| formula | theory | remark | result |
|---|---|---|---|
| Al0.9375In0.0625As/InAs heterojunction on InP(001) | HSE06 + SOC | - | electron barrier from the first layer into the second -0.847 eV; hole barrier from the first layer into the second -0.494 eV; computed first layer's gap 1.660 eV; computed second layer's gap 0.319 eV |
| film of largely disordered TaY on a-Al2O3, with 7 interfacial O atoms per nm² | r²SCAN with HSE06 band edges | a learned potential made the glass; doubtful | hole barrier 5.275 eV |
| hexagonal CdSe(11-20)/CdSb-type ZnAs(100) junction | r²SCAN+rVV10 | - | work of separation 0.69 J/m²; shortest distance across 2.60 Å; interface dipole -0.27 eV |
| film of MoSi on a-HfO2 | r2SCAN | a learned potential made the glass; this method failed a lab check: effective work function on HfO₂ | effective work function 4.043 eV |